Calculated properties

At the r2SCAN level, a substitutional Na impurity at the Si site (NaSi) in C40 tantalum disilicide (space group No. 181) (dopant: Na, 5.56%) shows a density of states within about 0.4 eV of the Fermi level of 0.278 states/eV per atom.
According to LDA, a neutral Ge vacancy (site 1 of 7) in Ge7Si2C3 (space group Cm) (36-atom cell) has a density of states within about 0.4 eV of the Fermi level of 0.106 states/eV per atom.
According to PBEsol, the (11-20) CrV2MoN4 surface (space group No. 156) (film 4.1 angstroms in thickness) has a density of states within about 0.2 eV of the Fermi level of 0.769 states/eV per atom.
At the r2SCAN level, the (010) Ba2SrWO6 surface (space group No. 12) (film 9.0 angstroms in thickness) shows an ionization potential of 5.3 eV.